DFT results

crystal, space group, case, theory, remark, result
monoclinic ZrO2, -, "Cr substituting for Zr, charge 0, spin 1, about C1 symmetry, nucleus: O with 1 Cr at 1.80 Å and 2 Zr at 2.15 to 2.20 Å, 1.8 Å from the atom with the most spin", DD-PBE0 on HSE06 geometries, -, isotropic ¹⁷O hyperfine constant A_iso 4.88 MHz; ¹⁷O dipolar hyperfine coupling T (A∥ = a_iso + 2T) -5.90 MHz; ¹⁷O quadrupolar coupling constant C_Q -3.10 MHz; local spin population from Voronoi analysis -0.023 electrons
glassy Ga2O3, -, "Ga atom (bonded to 6 O at 1.92 to 2.15 Å), sample 7, generated by quenching, no defect introduced", DFT (r2SCAN), such values missed their lab check; a learned potential made the glass, gallium-71 quadrupolar coupling C_Q 18.4 MHz; quadrupolar asymmetry 0.60
reaction Hf(CH3O)(MeCp)2N* → Hf(MeCp)2N* + CH3O* on Hf/N-terminated HfN(100), -, -, harmonic transition-state theory on r2SCAN+rVV10//rev-vdW-DF2, "the same calculation in rev-vdW-DF2 missed its lab check on barriers; an adsorbate's ring lies on the surface, and has nearly left its metal", "log10 of the reverse rate constant in s⁻¹ at 300 °C, per site at unit coverages -0.6"
cubic NiSi2, Fm-3m, "nitrogen trapped by the silicon vacancy, N adjacent to 3 Si and 1 Ni", DFT (r2SCAN), -, "N vibrational energy ħω (lowest of three modes, frozen host lattice) 53 meV; second-lowest of the three local vibrational mode energies of N (host atoms fixed) 81 meV; vibrational quantum hν of N in a rigid host (stiffest of three modes) 90 meV"
corundum (Al2O3), -, "complex of Ge substituting for Al and Ge substituting for Al, charge -1, spin 1/2, about C1 symmetry, nucleus: O with 2 Al at 1.80 to 1.92 Å and 2 Ge at 1.90 to 2.15 Å, 1.9 Å from the atom with the most spin", DD-PBE0 on HSE06 geometries, this charge is never the stable one, isotropic ¹⁷O hyperfine constant A_iso -32.0 MHz; ¹⁷O dipolar hyperfine coupling T (A∥ = a_iso + 2T) -10.4 MHz; ¹⁷O quadrupolar coupling constant C_Q 4.23 MHz; local spin population from Voronoi analysis 0.058 electrons
amorphous In-Ga-Zn oxide (In:Ga:Zn = 3:2:1), -, "O atom (bonded to 3 In and 1 Zn; 2.95 Å from the defect) at an O vacancy holding one H (charge +1; as H on metal; the missing O was bonded to 1 Ga and 3 Zn; nearest metals Ga at 1.8 Å, Zn at 2.1 Å, Zn at 2.4 Å, Zn at 2.5 Å and In at 3.2 Å)", LAK on r2SCAN geometries, "such values missed their lab check; a learned potential made the glass; the sign means little, as η is near 1", oxygen-17 quadrupolar coupling C_Q 1.84 MHz
SiH4* + Cl* → SiH3* + HCl* on Rh(211) (5.6 Cl/nm² precoverage), -, 1.07 nm² of surface per periodic cell, harmonic transition-state theory on RPBE//rev-vdW-DF2, "an adsorbed state may be short-lived; only an estimate, as no saddle converged", "log10 of the reverse rate constant in s⁻¹ at 300 °C, per site at unit coverages -5.1"
tetragonal Ti2N, P42/mnm, Hf substituting for Ti, DFT (r2SCAN), not checked against measurements, "defect formation energy of dissolved Hf, chemical potentials fixed by bulk Hf and bulk Ti 0.48 eV"